Simulation summary

baddeleyite (ZrO$_2$), Ni in an interstitial position, in the lowest-energy configuration along its migration path by GGA-PBEsol (remark: not checked against measurements) -> lowest principal value of the force dipole tensor at defect charge q = 0 (positive when it dilates the crystal) 3.8 eV, intermediate eigenvalue of the elastic dipole tensor in charge state 0 (positive for lattice expansion) 5.2 eV, maximum eigenvalue of the elastic dipole tensor P$_{ij}$ for q = 0 (positive = expansive) 11.5 eV
beta-Ga$_2$O$_3$ [C2/m], C in an interstitial position, ground-state configuration in each charge state by r²SCAN (remark: not checked against measurements) -> algebraically smallest eigenvalue of P$_{ij}$, the elastic dipole tensor, in the +2 charge state with E$_F$ at the valence-band edge (positive if the crystal expands) 3.2 eV, middle of the three eigenvalues of the elastic dipole P, charge state q = +2, Fermi level pinned at the VBM, P > 0 for expansion 12.3 eV, maximum eigenvalue of the elastic dipole tensor P$_{ij}$ for q = +2 and E$_F$ = E$_{VBM}$ (positive = expansive) 27.7 eV
bixbyite In$_2$O$_3$, Re on the In site, ground-state configuration in each charge state by r²SCAN (remark: the supercell may bias an open shell's anisotropy; not checked against measurements) -> algebraically smallest eigenvalue of P$_{ij}$, the elastic dipole tensor, in the +1 charge state with E$_F$ at the valence-band edge (positive if the crystal expands) -4.1 eV, middle of the three eigenvalues of the elastic dipole P, charge state q = +1, Fermi level pinned at the VBM, P > 0 for expansion -3.8 eV, maximum eigenvalue of the elastic dipole tensor P$_{ij}$ for q = +1 and E$_F$ = E$_{VBM}$ (positive = expansive) -3.8 eV
theta-Al$_2$O$_3$ [C2/m], Cu in an interstitial position, in the lowest-energy configuration along its migration path by r²SCAN (remark: not checked against measurements) -> algebraically smallest eigenvalue of P$_{ij}$, the elastic dipole tensor, in the +1 charge state with E$_F$ at the valence-band edge (positive if the crystal expands) 10.4 eV, middle of the three eigenvalues of the elastic dipole P, charge state q = +1, Fermi level pinned at the VBM, P > 0 for expansion 12.3 eV, maximum eigenvalue of the elastic dipole tensor P$_{ij}$ for q = +1 and E$_F$ = E$_{VBM}$ (positive = expansive) 20.7 eV
m-HfO$_2$, O self-interstitial, ground-state configuration in each charge state by HSE (remark: not checked against measurements) -> lowest principal value of the force dipole tensor at defect charge q = 0 (positive when it dilates the crystal) 2.4 eV, intermediate eigenvalue of the elastic dipole tensor in charge state 0 (positive for lattice expansion) 4.8 eV, maximum eigenvalue of the elastic dipole tensor P$_{ij}$ for q = 0 (positive = expansive) 6.2 eV
wurtzite AlN [P63mc], O on N's site next to O on N's site, in its lowest form at each charge by HSE (remark: not checked against measurements) -> lowest principal value of the force dipole tensor at defect charge q = 0 (positive when it dilates the crystal) -1.2 eV, intermediate eigenvalue of the elastic dipole tensor in charge state 0 (positive for lattice expansion) 4.0 eV, maximum eigenvalue of the elastic dipole tensor P$_{ij}$ for q = 0 (positive = expansive) 17.9 eV
C54 TiSi2 [Fddd], Pt on Ti's site next to a vacancy of Ti, in the lowest form on its migration path by GGA-PBEsol (remark: a rival form or path lies close; not checked against measurements) -> lowest principal value of the force dipole tensor (positive when it dilates the crystal) -9.6 eV, intermediate eigenvalue of the elastic dipole tensor (positive for lattice expansion) -5.7 eV, largest principal value of the elastic dipole tensor (positive for lattice expansion) -1.0 eV
beta-Si$_3$N$_4$, defect pair of B on the Si site and C on the Si site, ground-state configuration in each charge state by r²SCAN (remark: the supercell may bias an open shell's anisotropy; not checked against measurements) -> algebraically smallest eigenvalue of P$_{ij}$, the elastic dipole tensor, in the +1 charge state with E$_F$ at the valence-band edge (positive if the crystal expands) -32.7 eV, middle of the three eigenvalues of the elastic dipole P, charge state q = +1, Fermi level pinned at the VBM, P > 0 for expansion -14.8 eV, maximum eigenvalue of the elastic dipole tensor P$_{ij}$ for q = +1 and E$_F$ = E$_{VBM}$ (positive = expansive) -3.7 eV
wurtzite GaN [P63mc], interstitial As, in the lowest form on its migration path by r²SCAN (remark: a rival form or path lies close; not checked against measurements) -> algebraically smallest eigenvalue of P$_{ij}$, the elastic dipole tensor, in the +3 charge state with E$_F$ at the valence-band edge (positive if the crystal expands) 24.2 eV, middle of the three eigenvalues of the elastic dipole P, charge state q = +3, Fermi level pinned at the VBM, P > 0 for expansion 29.0 eV, maximum eigenvalue of the elastic dipole tensor P$_{ij}$ for q = +3 and E$_F$ = E$_{VBM}$ (positive = expansive) 31.9 eV
4H-SiC [P6$_3$mc], defect pair of a C antisite on the Si site and O on the C site, ground-state configuration in each charge state by r²SCAN (remark: not checked against measurements) -> algebraically smallest eigenvalue of P$_{ij}$, the elastic dipole tensor, in the +2 charge state with E$_F$ at the valence-band edge (positive if the crystal expands) -25.5 eV, middle of the three eigenvalues of the elastic dipole P, charge state q = +2, Fermi level pinned at the VBM, P > 0 for expansion -15.0 eV, maximum eigenvalue of the elastic dipole tensor P$_{ij}$ for q = +2 and E$_F$ = E$_{VBM}$ (positive = expansive) 4.9 eV
C [Fd-3m], Ge on C's site next to a vacancy of C, in its lowest form at each charge by DD-r²SCAN -> algebraically smallest eigenvalue of P$_{ij}$, the elastic dipole tensor, in the -2 charge state with E$_F$ at the valence-band edge (positive if the crystal expands) -17.1 eV, middle of the three eigenvalues of the elastic dipole P, charge state q = -2, Fermi level pinned at the VBM, P > 0 for expansion 33.6 eV, maximum eigenvalue of the elastic dipole tensor P$_{ij}$ for q = -2 and E$_F$ = E$_{VBM}$ (positive = expansive) 33.6 eV
GaAs, As self-interstitial, ground-state configuration in each charge state by HSE -> algebraically smallest eigenvalue of P$_{ij}$, the elastic dipole tensor, in the +1 charge state with E$_F$ at the valence-band edge (positive if the crystal expands) 9.3 eV, middle of the three eigenvalues of the elastic dipole P, charge state q = +1, Fermi level pinned at the VBM, P > 0 for expansion 10.4 eV, maximum eigenvalue of the elastic dipole tensor P$_{ij}$ for q = +1 and E$_F$ = E$_{VBM}$ (positive = expansive) 21.2 eV